Simulation summary

r2SCAN+rVV10 run on AsSeS in P21 finished: elastic constant (C44) = 7.6 GPa, elastic constant (C55) = 2.4 GPa, elastic constant (C66) = 5.0 GPa, elastic constant (C15) = 2.4 GPa, elastic constant (C25) = 0.3 GPa, elastic constant (C35) = 0.9 GPa
r2SCAN meta-GGA run on Eu2O2CN2 in P-3m1 finished: interband ε2 (0.5 eV) = 4.7, interband ε2 (0.75 eV) = 2.7, interband ε2 (1 eV) = 1.8, interband ε2 (1.25 eV) = 1.5, interband ε2 (1.5 eV) = 0.72, interband ε2 (2 eV) = 0.85
r2SCAN meta-GGA run on Gd2S3 in Pnma finished: electron density of states mass = 0.43 m_e, effective density of conduction states at 300 K = 7e+18 per cm³, distance to the next conduction band of its spin = 0.48 eV, hole mass = 1.1 m_e, hole density of states mass = 1.6 m_e, effective density of valence states at 300 K = 5.1e+19 per cm³
r2SCAN meta-GGA run on PtNi3Sc2Si4 in P-4m2 finished: mean Bader basin volume (Sc) = 10.9 Å³, mean Bader basin volume (Ni) = 14.7 Å³, mean Bader basin volume (Pt) = 22.5 Å³, mean Bader basin volume (Si) = 13.4 Å³
r2SCAN meta-GGA run on celestine (SrSO4) in Pnma finished: hole mass (along b) = 2.2 m_e, hole mass (along c) = 4.7 m_e, hole mass (along a) = 17 m_e
r2SCAN+SOC run on PaLi5S5 in C2/m finished: valence spin splitting = 0.00 meV, valence spin splitting coefficient α = 0.00 eV Å, conduction spin splitting = 0.00 meV, conduction spin splitting coefficient α = 0.00 eV Å
r2SCAN+rVV10 run on Sb4Te2Se in R-3m finished: bulk modulus = 33 GPa
r2SCAN+SOC run on KAcTiS4 in P21/m finished: valence spin splitting = 0.00 meV, valence spin splitting coefficient α = 0.00 eV Å, conduction spin splitting = 0.00 meV, conduction spin splitting coefficient α = 0.00 eV Å
r2SCAN meta-GGA run on CoTa4Si in I422 finished: sizes of spin moments (with spin-orbit coupling, Co) = 0.45 μB
r2SCAN meta-GGA run on MoZr in P4/nmm finished: formation energy = 0.0 eV/atom
r2SCAN meta-GGA run on LaPt2Zn in R-3m finished: states at the Fermi level per eV per atom of its element (La 5d) = 0.40, states at the Fermi level per eV per atom of its element (La 4f) = 0.048, states at the Fermi level per eV per atom of its element (Pt 5d) = 0.12, states at the Fermi level per eV per atom of its element (Zn 3d) = 0.008
r2SCAN+rVV10 run on BiLa6As5 in C2/m finished: reflectance (450 nm) = 35 %, reflectance (550 nm) = 32 %, reflectance (633 nm) = 34 %, reflectance (650 nm) = 34 %